Computed values

COOH* → CO* + OH* on Si-terminated TaSi2(10-12)
functional: optB88-vdW//rev-vdW-DF2
remark: the same calculation in rev-vdW-DF2 missed its lab check; the surface itself rearranges
activation barrier from the adsorbed reactant: 0.84 eV

N2* dissociation to 2 N* on NH/Ru(0001) at a coverage of 9.8 NH/nm², 1.02 nm² surface supercell
functional: r²SCAN+rVV10//rev-vdW-DF2
remark: the same calculation in rev-vdW-DF2 missed its lab check on clean surfaces' barriers; the layer rearranges into a higher form than its reference, and a lower one may exist; the barrier may be too high, as the path starts above the reactants' lowest state
activation barrier from the adsorbed reactant: 2.55 eV

CH3C(CH)OH* → CH3C(CH)O* + H* on Cu(111)
functional: RPBE//rev-vdW-DF2
activation barrier from the adsorbed reactant: 0.94 eV

the reaction NH2* → NH* + H* on Ir(111) precovered with 7.8 NH per nm², 1.03 nm² cell
functional: optB88-vdW//rev-vdW-DF2
remark: the same calculation in rev-vdW-DF2 missed its lab check on clean surfaces' barriers; the barrier may be far too high, as the path may not begin at the reactant's lowest pose; the layer rearranges into a higher form than its reference, and a lower one may exist; the barrier may be too low, as DFT didn't follow the whole path
activation barrier from the adsorbed reactant: 1.79 eV
reverse activation barrier from the separately adsorbed products: 1.30 eV
energy of the transition state less that on the clean surface, both relative to the gas: 1.32 eV

the reaction Ti(C6H6)2* → Ti(C6H6)* + C6H6* on Al-terminated Al3Ti(110)
functional: rev-vdW-DF2
remark: this method missed its lab check; DFT didn't follow the whole path
activation barrier from the adsorbed reactant: 0.93 eV
energy of the transition state relative to the gas-phase reactant: 0.14 eV

reaction Mo(N(CH3)2)4* → Mo(CH3NCH2)(N(CH3)2)3* + H* on Mo(321)
functional: optB88-vdW//rev-vdW-DF2
remark: the same calculation in rev-vdW-DF2 missed its lab check; the barrier may be far too high, as the path may not begin at the reactant's lowest pose
activation barrier from the adsorbed reactant: 0.52 eV
energy of the transition state relative to the gas-phase reactant: -3.74 eV

cleavage of bromine from surface-bound SiH3Br, with SiH3 and Br both staying adsorbed, on tetragonal WSi2(112) terminated by silicon
functional: r²SCAN+rVV10//rev-vdW-DF2
remark: the same calculation in rev-vdW-DF2 missed its lab check
activation barrier from the adsorbed reactant: 0.25 eV
energy of the transition state relative to the gas-phase reactant: -0.17 eV

loss of hydrogen from SiH2N(C(CH3)(NCH3))(CH3)* to form SiHN(C(CH3)(NCH3))(CH3)* and H* on the Si-terminated (111) facet of NiSi2
functional: r²SCAN+rVV10//rev-vdW-DF2
remark: the same calculation in rev-vdW-DF2 missed its lab check
activation barrier from the adsorbed reactant: 0.52 eV

the reaction Al(acac)I2* → Al(acac)I* + I* on Al/Ni-terminated NiAl(110), acac: acetylacetonate
functional: optB88-vdW//rev-vdW-DF2
remark: the same calculation in rev-vdW-DF2 missed its lab check
activation barrier from the adsorbed reactant: 0.22 eV
energy of the transition state relative to the gas-phase reactant: -0.87 eV

elementary step CH2CHC* → CHCHC* + H* on the Al-terminated (110) surface of γ-TiAl
functional: rev-vdW-DF2
remark: this method missed its lab check
activation barrier from the adsorbed reactant: 0.72 eV

elementary step *Ti(NH2)Br4 → *Ti(HBr)(NH)Br3 on the N/Ti-terminated (100) surface of TiN
functional: RPBE//rev-vdW-DF2
activation barrier from the adsorbed reactant: 1.24 eV

the reaction CH3CCH* → CH3C* + CH* on Al/Rh-terminated RhAl(110)
functional: r²SCAN+rVV10//rev-vdW-DF2
remark: the same calculation in rev-vdW-DF2 missed its lab check
activation barrier from the adsorbed reactant: 2.03 eV
energy of the transition state relative to the gas-phase reactant: -0.56 eV

MoO(OH)Cl2(ads) → MoO2Cl2(ads) + H(ads) on hexagonal MoSi2(10-11) (Si termination)
functional: rev-vdW-DF2
remark: this method missed its lab check
activation barrier from the adsorbed reactant: 0.63 eV

reaction Al(CH3CH(CH2)CH3)2(hfac)* → Al(CH3CH(CH2)CH3)2* + hfac* on Al-terminated θ-CuAl2(001), hfac: hexafluoroacetylacetonate
functional: rev-vdW-DF2
remark: this method missed its lab check; DFT didn't follow the whole path
activation barrier from the adsorbed reactant: 0.86 eV
energy of the transition state relative to the gas-phase reactant: -1.83 eV

splitting of surface-bound BN into adsorbed boron and nitrogen atoms on Al/Ir-terminated IrAl(110)
functional: rev-vdW-DF2
remark: this method missed its lab check
activation barrier from the adsorbed reactant: 1.66 eV

Co(C2H5)Cl(ads) → CoCl(ads) + C2H5(ads) on Co(0001)
functional: rev-vdW-DF2
remark: this method missed its lab check
activation barrier from the adsorbed reactant: 0.51 eV

Rh(CH2CHCH2)(CO)2* → Rh(CH2CHCH)(CO)2* + H* on Rh(211)
functional: rev-vdW-DF2
remark: this method missed its lab check
activation barrier from the adsorbed reactant: 0.38 eV
energy of the transition state relative to the gas-phase reactant: -3.91 eV

reaction cyclo[CH(Si)CHCHCHCH]* → (Cp)* + Si* on Si-terminated PtSi(011) (axes b < a < c)
functional: RPBE//rev-vdW-DF2
activation barrier from the adsorbed reactant: 0.67 eV

the reaction SiI2N(CH3)2* → N(CH3)2* + SiI2* on Si-terminated C54-TiSi2(111)
functional: rev-vdW-DF2
remark: this method missed its lab check
activation barrier from the adsorbed reactant: 0.59 eV

CH3NH2* → CH3* + NH2* on Al/Co-terminated CoAl(110)
functional: RPBE//rev-vdW-DF2
activation barrier from the adsorbed reactant: 2.18 eV
energy of the transition state relative to the gas-phase reactant: 1.69 eV

TiSi(210) surface reaction SiBr3I* → SiBr3* + I* (Si-terminated slab, cell edges b < c < a)
functional: rev-vdW-DF2
remark: this method missed its lab check; it probably has a faster way to split; DFT didn't follow the whole path
activation barrier from the adsorbed reactant: 0.11 eV
energy of the transition state relative to the gas-phase reactant: -0.86 eV

dissociation of adsorbed SiHF2 into SiF2* and H* on Si-terminated Mo3Si(110)
functional: r²SCAN+rVV10//rev-vdW-DF2
remark: the same calculation in rev-vdW-DF2 missed its lab check
activation barrier from the adsorbed reactant: 0.49 eV

dissociation of adsorbed NbI4 into NbI3* and I* on Si-terminated NbSi2(10-12)
functional: r²SCAN+rVV10//rev-vdW-DF2
remark: the same calculation in rev-vdW-DF2 missed its lab check; the surface itself rearranges
activation barrier from the adsorbed reactant: 0.26 eV

elementary step NHN* → N2* + H* at the Hf/N-terminated (100) surface of HfN
functional: r²SCAN+rVV10//rev-vdW-DF2
remark: the same calculation in rev-vdW-DF2 missed its lab check; the program warned about an electronic state
activation barrier from the adsorbed reactant: 0.91 eV